{"formula": "reaction CHCHC* → CHC* + CH* on Si/Ti-terminated C54-TiSi2(131) (axes a < b < c)", "xc": "rev-vdW-DF2", "remark": "not checked against measurements", "reaction energy (each species adsorbed separately) [eV]": 0.20}